Calculated properties

* rhombohedral VMn4Co10Si5 [R-3m, No. 166]: r2SCAN meta-GGA shear modulus 127 GPa, Young's modulus 322 GPa, Poisson ratio 0.27, density 7.57 g/cm³, hydrostatic bulk modulus 234 GPa, universal anisotropy index 0.48
* monoclinic CaAsP [Cc, No. 9]: r2SCAN meta-GGA shear modulus 33.7 GPa, Young's modulus 81.0 GPa, Poisson ratio 0.20, density 3.53 g/cm³, hydrostatic bulk modulus 42.0 GPa, universal anisotropy index 0.47